| formula | space group | system | functional | remark | result |
|---|---|---|---|---|---|
| Ta | Im-3m | Pb on Ta's site at the top of the slip by 1/2[1-11] on (110) | PBEsol on r2SCAN geometries | not checked against measurements | E_seg at the site nearest the fault plane, negative for binding -0.043 eV |
| CdTe (cadmium telluride) | F-43m | interstitial copper at a coherent (111) twin boundary, a rotation twin, charge +1 | PBEsol on r2SCAN geometries | not checked against measurements | minimum segregation energy over sites in the planar fault, for the side of the polar fault on which the defect has the lower energy, negative if bound to the fault -0.048 eV |
| Al-terminated NiAl(100) with one Ni atom 1.4 Å below the surface replaced by Cl | - | - | BEEF-vdW on rescaled rev-vdW-DF2 geometries | the same calculation in rev-vdW-DF2 missed its lab check on pure metals; metastable, as the impurity lies over 1 eV lower away from the site | segregation energy E_seg with respect to the same type of site at a depth of 4.3 Å (negative if this site is favoured) -0.39 eV |
| AlAs | F-43m | Ga on Al's site at the antiphase boundary on (110), after sliding sideways from the ideal structure, charge 0 | HSE06 on r2SCAN geometries | not checked against measurements | E_seg at the site nearest the fault plane, negative for binding -0.335 eV |
| GaAs | F-43m | Sb on As's site at the extrinsic stacking fault on (111), charge 0 | PBEsol on rescaled r2SCAN geometries (VASP) | not checked against measurements | E_seg at the site nearest the fault plane, negative for binding -0.009 eV; minimum segregation energy among sites near the fault, negative if attractive -0.015 eV |
| C | Fd-3m | Sb on C's site at the coherent twin boundary on (111), charge 0, with its carrier, as in a heavily doped crystal | r²SCAN | not checked against measurements | E_seg at the site nearest the fault plane, negative for binding -0.291 eV |
| Rh (metallic rhodium) | Fm-3m | Rh-site Co at the energy barrier top for 1/6[11-2] shear on (111) | RPBE on r2SCAN geometries | not checked against measurements | E_seg at the site nearest the fault plane, negative for binding -0.019 eV |
| Ni in place of one Pd atom 2.3 Å below the Pd(111) surface | - | - | rev-vdW-DF2 | this method missed its lab check on pure metals; magnetic, but relaxed without spin; reference state: magnetic, but relaxed without spin | segregation energy E_seg with respect to the same type of site at a depth of 4.5 Å (negative if this site is favoured) -0.03 eV |
| TiSi2 (titanium disilicide) | Fddd | Si-site Ga at a (001) planar stacking fault (SF), with a shift of 1/4[110], axes b < a < c | RPBE on r2SCAN geometries | not checked against measurements | E_seg at the site nearest the fault plane, negative for binding 0.001 eV; minimum segregation energy among sites near the fault, negative if attractive -0.024 eV |
| Pt | Fm-3m | Rh on Pt's site at the top of the slip by 1/6[11-2] on (111) | PBEsol on r2SCAN geometries | not checked against measurements | E_seg at the site nearest the fault plane, negative for binding 0.027 eV; minimum segregation energy among sites near the fault, negative if attractive -0.018 eV |
| Ru (ruthenium metal) | P63/mmc | lead on a ruthenium site at a coherent twin boundary (CTB) on (10-11) | RPBE on r2SCAN geometries | not checked against measurements | E_seg at the tighter in-plane site of the fault, negative for binding -0.077 eV; minimum segregation energy among sites near the fault, negative if attractive -0.298 eV |
| InAs (indium(III) arsenide) | F-43m | Ge substituting for In at the (110) antiphase boundary, after sliding sideways from the ideal structure, charge +1 | r²SCAN | not checked against measurements; the reference site may not be converged | E_seg at the site nearest the fault plane, negative for binding -0.402 eV |